DFT results

Compound  Symmetry  System  Functional  Result
C28H14Cl2N4  P-1, #2  -  r2SCAN+D3(BJ)  longest N–neighbour distance in the first coordination sphere 1.322 angstrom
Ga4NP2As  Cm, #8  +1.5% axial strain in the [001] direction  DFT (r2SCAN)  longest N–neighbour distance in the first coordination sphere 2.139 angstrom; mean transverse strain ε_trans -0.341 %
Mn2N  Pnnm, #58  -  DFT (r2SCAN)  longest N–neighbour distance in the first coordination sphere 1.976 angstrom
YTaN2O  Pmc2_1, #26  at 5 gigapascals  hybrid DFT (HSE06)  longest N–neighbour distance in the first coordination sphere 2.074 angstrom; relative change in volume ΔV/V_0 -2.732 %